Calculated properties

## ScAl (Pm-3m), Co impurity, Δμ_i ≤ 0 and vacancy E_f ≥ 0 as the only bounds on the rich limits, no limits from other compounds
optB86b-vdW on r²SCAN geometries results
remark: the same calculation in r2SCAN missed its lab check; may not be converged with the cell's size; this route is in doubt
Q (V_Sc mechanism, equilibrium, Sc-rich, from the most stable site): 3.91 eV
activation energy for Sc-vacancy-mediated diffusion at equilibrium under Al-rich conditions, referenced to the most stable site: 1.45 eV